First-principles data

Compound; Case; Method; Remark; Result
the reaction HCHO* → HCO* + H* on Ir(111) precovered with 7.8 CO per nm²; 1.03 nm² cell; harmonic transition-state theory on RPBE//rev-vdW-DF2; "the layer rearranges into a higher form than its reference, and a lower one may exist; the saddle is mainly another motion than the bond's breaking"; log10 of the backward rate constant in s⁻¹ (300 °C, per site at unit coverages) 5.9
reaction Ti(cyclo[CCHCHCHCH])(CH3)2(Cp)* → Ti(CH3)2(Cp)* + cyclo[CCHCHCHCH]* on Si-terminated TiSi(210) (axes b < c < a); -; harmonic transition-state theory on optB88-vdW//rev-vdW-DF2; the same calculation in rev-vdW-DF2 missed its lab check on barriers; log10 of the backward rate constant in s⁻¹ (300 °C, per site at unit coverages) -1.2
reaction Si2H6* → 2 SiH3* on Co/Si-terminated CoSi(100) precovered with 1.3 iPr-amd per nm²; 1.56 nm² cell, iPr-amd: N,N'-diisopropylacetamidinate; harmonic transition-state theory on rev-vdW-DF2; "this method missed its lab check on clean surfaces' barriers; the barrier may be too high, as the path starts above the reactants' lowest state"; "log10 of the backward rate constant in s⁻¹ (300 °C, per site at unit coverages) -2.5; log10 of the reaction probability per collision from the gas (300 °C, if the layer doesn't block it) 0.0"
step HCl* → Cl* + H* on the Al-terminated RuAl(100) surface with a Cl precoverage of 5.6 nm⁻²; 1.07 nm² cell; harmonic transition-state theory on optB88-vdW//rev-vdW-DF2; "the same calculation in rev-vdW-DF2 missed its lab check on clean surfaces' barriers; the search may have missed a lower arrangement of the layer"; log10 of the backward rate constant in s⁻¹ (300 °C, per site at unit coverages) 0.5
reaction TiBr* → Ti* + Br* on Al-terminated Al₃Ti(110) precovered with 5.7 Al(CH₃) per nm²; 1.4 nm² cell; harmonic transition-state theory on optB88-vdW//rev-vdW-DF2; "the same calculation in rev-vdW-DF2 missed its lab check on clean surfaces' barriers; the layer rearranges into a lower form than its reference; an adsorbed state may be short-lived; the layer has a lower arrangement that the search missed; the barrier may be too high, as the path starts above the reactants' lowest state; the saddle has no imaginary mode on a rigid slab; counts from the reactant's rearranged layer; the top may be too high, as its layer is in a higher form than the reactant's; the search may have missed a lower arrangement of the layer"; log10 of the backward rate constant in s⁻¹ (300 °C, per site at unit coverages) 4.8
reaction H2* + O* → OH* + H* on Si-terminated Mo3Si(110) precovered with 14.8 O per nm²; 1.35 nm² cell; harmonic transition-state theory on optB88-vdW//rev-vdW-DF2; "the same calculation in rev-vdW-DF2 missed its lab check on clean surfaces' barriers; the surface itself rearranges; the layer rearranges into a higher form than its reference, and a lower one may exist; the layer has a lower arrangement that the search missed; may be too fast, as any rise to the separated fragments isn't counted"; log10 of the backward rate constant in s⁻¹ (300 °C, per site at unit coverages) -11.3
reaction Ru(CH2CHCHCH2)(PhEt)* → Ru(CH2CHCHCH2)* + PhEt* on Ru(10-11); PhEt: ethylbenzene; harmonic transition-state theory on RPBE//rev-vdW-DF2; -; log10 of the backward rate constant in s⁻¹ (300 °C, per site at unit coverages) 6.8
the reaction AlH2(acac)* → AlH(acac)* + H* on Pt(111); acac: acetylacetonate; harmonic transition-state theory on r2SCAN+rVV10//rev-vdW-DF2; "the same calculation in rev-vdW-DF2 missed its lab check on barriers; a pose with a barely broken bond is lower; the saddle is mainly another motion than the bond's breaking"; log10 of the backward rate constant in s⁻¹ (300 °C, per site at unit coverages) -14.4
splitting of adsorbed SiH₂Cl₂ into adsorbed SiHCl₂ and one hydrogen adatom on Si-terminated NbSi₂(101̄2) with silicon predeposited at an areal density of 13.7 atoms/nm²; 1.53 nm² cell; harmonic transition-state theory on optB88-vdW//rev-vdW-DF2; "the same calculation in rev-vdW-DF2 missed its lab check on clean surfaces' barriers; the surface itself rearranges; the layer has a lower arrangement that the search missed"; log10 of the backward rate constant in s⁻¹ (300 °C, per site at unit coverages) -1.5
surface reaction NH₃* → NH₂* + H* over Mo(110) in the presence of 2.3 adsorbed acac groups per nm²; 1.75 nm² cell, acac: acetylacetonate; harmonic transition-state theory on RPBE//rev-vdW-DF2; "the layer rearranges into a lower form than its reference; the layer has a lower arrangement that the search missed"; log10 of the backward rate constant in s⁻¹ (300 °C, per site at unit coverages) 1.5
reaction CH* → C* + H* on Si-terminated HfSi(210) (axes b < c < a); -; harmonic transition-state theory on rev-vdW-DF2; "this method missed its lab check on barriers; the surface itself rearranges"; log10 of the backward rate constant in s⁻¹ (300 °C, per site at unit coverages) 5.3
dissociation of adsorbed CH₂C(CH₂)NC(CH₂)N into adsorbed CH₂C(CH₂)N and CH₂CN on Ni/Si-terminated NiSi(010) (lattice parameters b < a < c); -; harmonic transition-state theory on RPBE//rev-vdW-DF2; the barrier may be too low, as DFT didn't follow the whole path; log10 of the backward rate constant in s⁻¹ (300 °C, per site at unit coverages) 4.4
dissociation of adsorbed SiH₄ into adsorbed SiH₃ and adsorbed H on the Si-terminated (011) surface of PtSi (b < a < c setting) precovered with 15.8 Si per nm²; 1.58 nm² cell; harmonic transition-state theory on rev-vdW-DF2; "this method missed its lab check on clean surfaces' barriers; the surface itself rearranges; the layer rearranges into a lower form than its reference; an adsorbed state may be short-lived; the search may have missed a lower arrangement of the layer"; log10 of the backward rate constant in s⁻¹ (300 °C, per site at unit coverages) -3.0
reaction OH* → H* + O* on Si-terminated IrSi(011) (axes b < a < c) precovered with 15.3 Si per nm²; 1.57 nm² cell; harmonic transition-state theory on RPBE//rev-vdW-DF2; "the surface itself rearranges; the barrier may be too high, as the path starts above the reactants' lowest state; the layer is metastable"; log10 of the backward rate constant in s⁻¹ (300 °C, per site at unit coverages) -2.7
dissociation of adsorbed SiI₃OCH(CH₃)₂ into adsorbed CH₃CH(CH₃)O and SiI₃ on Si-terminated C49 TiSi₂(021) (lattice parameters a < c < b); -; harmonic transition-state theory on optB88-vdW//rev-vdW-DF2; "the same calculation in rev-vdW-DF2 missed its lab check on barriers; the surface itself rearranges; an adsorbate has partly split; only an estimate, as no saddle converged; further bonds break past the saddle"; log10 of the backward rate constant in s⁻¹ (300 °C, per site at unit coverages) -0.8
the reaction Ti(Cp)* → Ti(cyclo[CCHCHCHCH])* + H* on Si/Ti-terminated Ti5Si3(0001); -; harmonic transition-state theory on RPBE//rev-vdW-DF2; the program warned about an electronic state; log10 of the backward rate constant in s⁻¹ (300 °C, per site at unit coverages) 2.4
the reaction OH* → H* + O* on Rh(111) precovered with 9.9 O per nm²; 1.01 nm² cell; harmonic transition-state theory on RPBE//rev-vdW-DF2; "the layer rearranges into a higher form than its reference, and a lower one may exist; the search may have missed a lower arrangement of the layer"; log10 of the backward rate constant in s⁻¹ (300 °C, per site at unit coverages) 7.2
C–SiCl bond scission in cyclo[CH(SiCl)CHCHCHCH]* giving (Cp)* + SiCl* on Sc/Si-terminated ScSi(010) (lattice axes c < a < b); -; harmonic transition-state theory on optB88-vdW//rev-vdW-DF2; "the same calculation in rev-vdW-DF2 missed its lab check on barriers; a bond is so stretched that an adsorbate may be little more than its pieces; the path may rise further; only an estimate, as no saddle converged"; log10 of the backward rate constant in s⁻¹ (300 °C, per site at unit coverages) -7.6
surface reaction MoN(PF₃)₃(ads) → MoN(PF₃)₂(ads) + PF₃(ads) on Mo/N-terminated β-Mo₂N(001); -; harmonic transition-state theory on RPBE//rev-vdW-DF2; -; log10 of the backward rate constant in s⁻¹ (300 °C, per site at unit coverages) 9.6
the reaction CH3C(CH3)CH3* → CH3C(CH2)CH3* + H* on Si-terminated tetragonal WSi2(112) precovered with 14.5 Si per nm²; 1.24 nm² cell; harmonic transition-state theory on optB88-vdW//rev-vdW-DF2; "the same calculation in rev-vdW-DF2 missed its lab check on clean surfaces' barriers; the surface itself rearranges; an adsorbed state may be short-lived; the layer rearranges into a lower form than its reference; the search may have missed a lower arrangement of the layer"; log10 of the backward rate constant in s⁻¹ (300 °C, per site at unit coverages) -8.9
CH₃CHCHNCH₃* → CH₃CCHNCH₃* + H*, Al/Cu-terminated θ-CuAl₂(101); -; harmonic transition-state theory on r2SCAN+rVV10//rev-vdW-DF2; "the same calculation in rev-vdW-DF2 missed its lab check on barriers; the surface itself rearranges"; log10 of the backward rate constant in s⁻¹ (300 °C, per site at unit coverages) 5.8
the reaction dmap* → CH3N(CH3)CH2C(CH3)O* + H* on Ni-terminated δ-Ni2Si(100) (axes b < a < c) precovered with 15.3 Si per nm²; 1.05 nm² cell, dmap: 1-dimethylamino-2-propoxide; harmonic transition-state theory on RPBE//rev-vdW-DF2; "the surface itself rearranges; a structure isn't fully relaxed"; log10 of the backward rate constant in s⁻¹ (300 °C, per site at unit coverages) 0.1
the reaction cyclo[CH(SiI2)CHCHCHCH]* → cyclo[CH(SiI)CHCHCHCH]* + I* on Co/Si-terminated CoSi2(110); -; harmonic transition-state theory on r2SCAN+rVV10//rev-vdW-DF2; "the same calculation in rev-vdW-DF2 missed its lab check on barriers; no saddle, as the path falls straight to the products"; log10 of the backward rate constant in s⁻¹ (300 °C, per site at unit coverages) 10.2
adsorbed Si₂H₆ reacting with adsorbed Cl to give adsorbed SiH₃SiH₂ plus adsorbed HCl on the Si-terminated (101̄2) surface of TaSi₂ precovered with 9.2 Cl per nm²; 1.53 nm² cell; harmonic transition-state theory on RPBE//rev-vdW-DF2; "the surface itself rearranges; the layer rearranges into a higher form than its reference, and a lower one may exist; the layer has a lower arrangement that the search missed; the barrier may be too high, as the path starts above the reactants' lowest state; may include a further rebuilding of the surface; the layer is metastable"; log10 of the backward rate constant in s⁻¹ (300 °C, per site at unit coverages) -12.4
reaction SiH3CH3* → CH3* + SiH3* on Ru/Si-terminated CsCl-type RuSi(110) precovered with 3.1 PF3 per nm²; 0.97 nm² cell; harmonic transition-state theory on optB88-vdW//rev-vdW-DF2; "the same calculation in rev-vdW-DF2 missed its lab check on clean surfaces' barriers; the surface itself rearranges"; "log10 of the backward rate constant in s⁻¹ (300 °C, per site at unit coverages) 7.2; log10 of the reaction probability per collision from the gas (300 °C, if the layer doesn't block it) -4.1"
reaction Al(N(CH3)2)2(Cp)* → Al(N(CH3)2)(Cp)* + N(CH3)2* on Al/Cu-terminated η2-CuAl(001) (axes b < c < a); -; harmonic transition-state theory on optB88-vdW//rev-vdW-DF2; the same calculation in rev-vdW-DF2 missed its lab check on barriers; "log10 of the backward rate constant in s⁻¹ (300 °C, per site at unit coverages) 8.3; log10 of the reaction probability per collision from the gas (300 °C) 0.0"
Ni(CO)₃* → Ni(CO)₂* + CO* on Al-terminated Ni₂Al₃(101̄1); -; harmonic transition-state theory on RPBE//rev-vdW-DF2; -; log10 of the backward rate constant in s⁻¹ (300 °C, per site at unit coverages) 4.7
dissociation of adsorbed Si₃H₈ into adsorbed SiH₃SiH₂ and SiH₃ on the Si-terminated (112) surface of tetragonal MoSi₂ carrying 1.8 C₆H₆ per nm²; 1.65 nm² cell; harmonic transition-state theory on optB88-vdW//rev-vdW-DF2; "the same calculation in rev-vdW-DF2 missed its lab check on clean surfaces' barriers; an adsorbed state may be short-lived; only an estimate, as no saddle converged"; log10 of the backward rate constant in s⁻¹ (300 °C, per site at unit coverages) -2.6
reaction Al(CH3)3* → Al(CH3)2* + CH3* on Al/Ni-terminated NiAl(110) precovered with 3.0 (EtCp) per nm²; 1.64 nm² cell; harmonic transition-state theory on rev-vdW-DF2; "this method missed its lab check on clean surfaces' barriers; the saddle has no imaginary mode on a rigid slab; the layer rearranges into a higher form than its reference, and a lower one may exist"; log10 of the backward rate constant in s⁻¹ (300 °C, per site at unit coverages) 10.6
splitting of AlH(CH₃)₂* into AlH(CH₃)* and CH₃* on the aluminum-terminated (110) face of Al₃Ta already carrying 5.7 adsorbed iodine atoms per square nanometer; 1.4 nm² cell; harmonic transition-state theory on optB88-vdW//rev-vdW-DF2; "the same calculation in rev-vdW-DF2 missed its lab check on clean surfaces' barriers; the layer rearranges into a higher form than its reference, and a lower one may exist; an adsorbed state may be short-lived; only an estimate, as no saddle converged; further bonds break past the saddle"; log10 of the backward rate constant in s⁻¹ (300 °C, per site at unit coverages) 11.1
Rh(C₂H₄)₂* → Rh(C₂H₄)* + C₂H₄* on the (110) face of RhAl, Al/Rh-terminated, with 4.0 Al(CH₃) nm⁻² preadsorbed; 1.01 nm² cell; harmonic transition-state theory on optB88-vdW//rev-vdW-DF2; "the same calculation in rev-vdW-DF2 missed its lab check on clean surfaces' barriers; the layer rearranges into a lower form than its reference"; log10 of the backward rate constant in s⁻¹ (300 °C, per site at unit coverages) 1.7